1. Ba3Sr3Mn2N6 (P-6), +4.5% biaxial strain in the (0001) plane: revPBE total magnetic moment per atom 0.1 μB/atom
2. Na<sub>2</sub>Mn<sub>2</sub>PAs (P4mm), ferromagnetic: AM05 total magnetic moment per atom 0.5 μB/atom
3. BaSrMn<sub>2</sub>O<sub>5</sub> (Pmc2<sub>1</sub>), ferromagnetic: HSE06 total magnetic moment per atom 0.9 μB/atom
4. Cu<sub>2</sub>NiSe<sub>3</sub> (P-6m2): rVV10 total magnetic moment per atom 0.1 μB/atom
5. MoReS<sub>2</sub>Se<sub>2</sub> (P3m1): LDA total magnetic moment per atom 0.0 μB/atom
6. FePdAgIn (F-43m), pressure: 2 GPa: PBE total magnetic moment per atom 0.8 μB/atom
7. PbCaFe2O6 (P4/mmm): PBEsol total magnetic moment per atom 0.7 μB/atom
8. TaNbMo<sub>2</sub>Co<sub>8</sub> (P3m1), +1% uniaxial strain parallel to [1-100]: PBEsol (remark: doubtful) total magnetic moment per atom 0.1 μB/atom
9. Mg<sub>4</sub>Ir<sub>10</sub>CoNiB<sub>4</sub> (P4/m), -3.6% equibiaxial strain in (001): r2SCAN total magnetic moment per atom 0.2 μB/atom
10. PbMnI4 (R-3m), -0.5% biaxial strain in the (0001) plane: PBE+D3(BJ) total magnetic moment per atom 0.8 μB/atom
11. MnNiP<sub>2</sub>S<sub>6</sub> (C2), ε<sub>biax</sub> = -3.6% in the (001) plane, all other strains zero: LDA total magnetic moment per atom 0.3 μB/atom
12. MgMn<sub>2</sub>Se<sub>4</sub> (Fd-3m): PBEsol total magnetic moment per atom 0.7 μB/atom